Computed values

TASK on r2SCAN geometries run on cubic BN (F-43m) containing 2.7×10²¹ cm⁻³ substitutional C on B sites (3.12% site fraction), periodic array of neutral dopants, at the undoped r2SCAN lattice, site symmetry 3m, no spin-orbit coupling (remark: not checked against measurements) finished: EV(doped) − EV(undoped) with the host cores aligned = 0.053 eV, spectral weight retained by the valence band edge = 89 %, C contribution to the valence band maximum = 0.6 %, VBM exchange splitting ΔEex (minority − majority) = 0.056 eV
r2SCAN ΔSCF on r2SCAN+rVV10 geometries run on amorphous InGaZnO4 bearing 6.9 OH groups per square nanometer, surface O atom (bonded to Ga and In; 2.8 Å below the adsorbate-free surface's top heavy atom) beside the adsorbed product of the step O-H* + O-AlMe(OiPr)* → (O)2Al(OiPr)* + CH4 (earlier: AlMe2(OiPr) monomer binds at O-H and loses Me as CH4), coverage 0.86 per nm² (remark: its lab check passed, but had no case like this; one small patch, and a learned potential made the glass; the surface is metastable, as it has a lower form; the product may have lower forms) finished: O 1s BE (vs. E_vac of the adsorbate-free surface, one-point calibration to experiment) = 534.23 eV, O 1s chemical shift referenced to the substrate's own O 1s line = -0.32 eV, initial-state component of the O 1s binding energy shift with respect to the substrate line = -0.37 eV, relaxation contribution to the O 1s chemical shift with respect to the substrate peak = 0.05 eV
RPBE on r2SCAN geometries run on ZrN (space group Fm-3m), Sb migration by the vacancy mechanism, on Zr's site, paired with a vacancy of Zr (remark: not checked against measurements) finished: vacancy–solute binding energy, positive for attraction = 0.28 eV
RPBE//r2SCAN+rVV10 run on otherwise hydrogen-terminated Ge(001) 2x1 surface, reaction PH2* + H* → PH* + H2(g) (elimination from an adsorbed fragment; the group's H leaves with the other site's H) at neighbouring atoms of two dimers in one row (Ge-PH2 and Ge-H), 2.56 nm² cell (remark: not checked against measurements) finished: ΔEr at the best site identified, products at infinite separation = 0.99 eV
RPBE ΔSCF on r2SCAN+rVV10 geometries run on bare, unpassivated NiSi(010) (space group No. 62, Pnma setting, b shortest), surface Si atom (bonded to 4 Ni and Si, and to B of the adsorbate; 0.1 Å below the adsorbate-free surface's top heavy atom) beside intact adsorbed BH3, coverage 0.89 per nm² (remark: its lab check passed, but had no case like this; the thin slab distorts; the surface is metastable, as it has a lower form) finished: Si 2p3/2 binding energy (referenced to the Fermi level, calibrated to one measured line) = 100.02 eV, Si 2p3/2 chemical shift referenced to the substrate's own Si 2p3/2 line = 0.34 eV
RPBE at r2SCAN's lattice run on 4H-SiC, As_Si–C_i center, 4H polytype, charge 0, Cs symmetry, local vibrational mode: the 2nd highest of 2, mostly of atoms other than the defect's C, in a phonon gap (remark: its lab check passed, but had no case like this) finished: harmonic wavenumber = 711 1/cm
HSE06 run on N-on-O substitutional defect near the amorphous Al2O3/amorphous InGaZn4O7 heterointerface, 0.0 Å into the amorphous Al2O3 from interface 1, at a site bonded to 2 Al + 2 Zn (remark: one site in one model; shallow levels aren't counted; includes a wider rearrangement of the stack; a more oxidized form may be more stable) finished: stable charge state q at EF = EV (amorphous InGaZn4O7) = 3 e, stable charge state with the Fermi level at the conduction band minimum of a-InGaZn4O7 = -1 e
HSE06+D3(BJ)//r2SCAN+rVV10 run on a 4-atom Au cluster on Si(111), with one CH3 on each top Si atom, lowest form found, unreacted with the surface (remark: the same calculation in r2SCAN+rVV10 missed its lab check; may include a change of the surface itself; rests on an intact structure that is metastable against reacting with the surface) finished: binding energy per atom relative to free atoms (positive = bound) = 1.74 eV, ΔE of fission into supported clusters of size 2 and 2 = 1.18 eV
harmonic transition-state theory on r2SCAN+rVV10//rev-vdW-DF2 run on decomposition of CH3OH* to CH3O* + H* over Mo(321) in the presence of coadsorbed cyclopentadienyl (Cp) at 2.4 nm⁻², 1.67 nm² cell (remark: the same calculation in rev-vdW-DF2 missed its lab check on clean surfaces' barriers; the layer has a lower arrangement that the search missed; any barrier to entering the layer is left out) finished: common logarithm of the reaction probability per surface collision from the gas phase at 300 °C, layer blocking not included = 0.0
r2SCAN run on hexagonal La2O3 (space group P-3m1), Si on La's site next to Zr on La's site, charge +2 finished: atoms-in-molecules (AIM) charge of one oxygen atom 3.8 Å from the defect's center = -1.39 e, atoms-in-molecules (AIM) charge of one lanthanum atom 4.9 Å from the defect's center = 2.09 e, atoms-in-molecules (AIM) charge of one oxygen atom 5.0 Å from the defect's center = -1.35 e, atoms-in-molecules (AIM) charge of one lanthanum atom 5.1 Å from the defect's center = 2.10 e, atoms-in-molecules (AIM) charge of one oxygen atom 5.3 Å from the defect's center = -1.39 e
PBEsol run on alpha-cristobalite SiO2 (101) surface carrying 4.9 × 10¹⁴ single silanols/cm², band of the Hf-O stretch of OH bonded to Hf (mixed with the bend of OH bonded to Hf; the 3rd highest in wavenumber of 3 such; 2 modes per cell) at the reacting site before the step Hf-O-H* + ZnEt2 → Hf-O-ZnEt* + C2H6 (earlier: HfCl4 binds at O-H and loses Cl as HCl, then H2O replaces the grafted group's Cl with OH, releasing HCl (three times)), 1.6 nm² cell (remark: not checked against measurements) finished: per-cell infrared absorption intensity for light polarized normal to the surface = 2.2 km/mol
DD-PBE0 on HSE06 geometries run on monoclinic HfO2, Zr_Hf–H_i center, charge 0, spin 1/2, about C1 symmetry, nucleus: Hf with 7 O at 2.05 to 2.25 Å, 3.53 Å from the atom with the most spin (remark: hardly checked against measurements for such a metal; this charge is never the stable one; the isotropic part lacks core polarization) finished: isotropic hyperfine coupling constant of ¹⁷⁷Hf = 11.7 MHz, axial part (A∥ − A_iso)/2 of the ¹⁷⁷Hf hyperfine tensor = -0.35 MHz
ωB97M-V//r2SCAN+rVV10 run on hydroxylated rutile SnO2(110) with 4.7 on-top OH and 4.7 bridging OH per square nanometre, reaction O-H* + WF6 → O-WF5* + HF (first ligand exchange), 1.29 nm² cell (remark: r2SCAN+rVV10 missed its lab check on barriers; sensitive to the slab's thickness) finished: barrier height with respect to an intermediate = 0.83 eV, ΔE‡ measured from the infinitely separated reactants = -0.44 eV, Eb,rev from an intermediate state = 0.85 eV, overall energy barrier including desorption (largest rise from any state to a later one) = 1.08 eV
HSE06 run on α-Al2O3 (space group #167), Mg_Al–H_i center, net spin 0 μB at charge 0 and 1 μB at charge -1, in a metastable form at charge 0 (remark: one charge is never the lowest (negative U); one vibration describes it poorly; from an extrapolated curve; such barriers missed their lab check, and real ones can be far lower) finished: classical electron capture barrier at charge 0 from the configuration coordinate diagram = 0.66 eV, electron capture barrier from Marcus theory (initial charge state 0) = 0.38 eV
optB86b-vdW run on parallel bilayer of H-WTe2 on GaS in AbbA BcB stacking, sites lettered from the bottom, anions in capitals, strained to a common lattice (remark: not checked against measurements) finished: valence band maximum with respect to the top-surface vacuum level = -4.894 eV, vacuum-aligned CBM (top-side vacuum reference) = -3.897 eV
HSE06 run on MgZnO2 (space group Pmc21), N on O's site, an ordered alloy, on the 2a site with 2 Mg + 2 Zn neighbours at a mean 1.98 Å (remark: not checked against measurements) finished: free-to-bound emission linewidth at 300 K (hole capture in charge state -1) = 0.59 eV
r2SCAN + one-dimensional multiphonon theory with HSE06 coupling run on 2H-AlN, O_N–H_i center, net spin 0 μB at charge +2 and 1 μB at charge +1, in a metastable form at charge +2 (remark: one charge is never the lowest (negative U); the pair isn't bound at some charges; the carrier changes its orbital on the way; one vibration describes it poorly; from an extrapolated curve; near or past the s-wave limit, so it only shows fast capture; such values missed their lab check badly, and real capture can be far faster) finished: electron capture cross section by direct multiphonon emission at 300 K for the defect in charge state +2 = 1.1e-13 cm²
HSE06-D3(BJ)//r2SCAN+rVV10 run on ScF3(100) surface at a six-coordinate site, reaction Sc* + TMEDA(g) → Sc(TMEDA)* (TMEDA = tetramethylethylenediamine) at a top Sc atom (originally bonded to 6 F), 1.62 nm² cell (remark: not checked against measurements) finished: ΔE_rxn for the ligand-uptake step = -2.49 eV
HSE06 run on Al2O3/Al0.25Ga0.75N(0001) with N_O near the interface, 2.8 Å into the amorphous Al2O3 from interface 1, the Ga face, (0001), of Al0.25Ga0.75N against Al2O3, at a site bonded to 4 Al (remark: one site in one model; includes a wider rearrangement of the stack; its depth differs with its charge; this method missed its lab check) finished: effective correlation energy U_eff at charge state +2 = 0.10 eV, effective correlation energy U_eff at charge state +1 = 1.54 eV, effective correlation energy U_eff at charge state 0 = -1.40 eV
HSE06 ΔSCF on r2SCAN geometries run on diamond (C), Mg_C–Si_C center, charge 0, atom: Si with 6 C at 1.82 to 2.27 Å and 1 Mg at 2.20 Å, part of the defect (remark: such values missed their lab check; one k-point can split like atoms by about 0.3 eV; the frozen core may make Si's shifts 10 to 20% too large) finished: Si 2p binding energy minus that of silicon substituting for carbon in charge state 0 = 0.52 eV
r2SCAN+rVV10 run on clean β-Ga2O3(010) slab, surface Ga atom (bonded to 3 O, and to F of the adsorbate; 0.1 Å below the adsorbate-free surface's top heavy atom; one of 3 alike) beside reacted NF3 (split into NO (with O from the slab, with no bond to the surface) and 3 × F (on Ga)), coverage 0.73 per nm² (remark: the surface is metastable, as it has a lower form; other products may be lower) finished: minimum Ga–O bond length = 1.77 angstrom, d_max(Ga–O) = 1.86 angstrom, distance from surface Ga to the bonded F atom of the adsorbate = 1.92 angstrom
optB88-vdW//rev-vdW-DF2 run on SiH2I adsorbed on Ni-terminated δ-Ni2Si(100) (axes b < a < c) precovered with 2.9 CH2CHCH2 per nm², 1.05 nm² cell (remark: the same calculation in rev-vdW-DF2 missed its lab check on clean surfaces) finished: formation energy E_f with respect to gaseous SiH4, HI and H2 = -1.90 eV
RPBE on r2SCAN geometries run on tetragonal MoSi2 (space group #139), Rh diffusing by the vacancy mechanism, on Mo's site, paired with a vacancy of Mo, rich limits set by the pure elements or spontaneous vacancies, ignoring other compounds (remark: the same calculation in r2SCAN missed its lab check; may not be converged with the cell's size; an upper bound; diffusion in real samples may be far faster) finished: activation energy for diffusion including vacancy formation in the molybdenum-rich limit = 9.00 eV, activation energy for diffusion including vacancy formation in the silicon-rich limit = 7.62 eV
PBE0-D3(BJ)/SMD//B3LYP-D4 run on aqueous oxidation of the Si-Si bond of Si(OH)3-SiH2BH3⁻ (a cluster model of boron-doped silicon) by H2O2, 3 further explicit waters, etchant at 1 mol/L, one-step oxidation (remark: this method missed its lab check; the change with temperature is unreliable) finished: log10 of the Eyring rate constant per bond (s⁻¹) at 80 °C and 1 M etchant = -5.0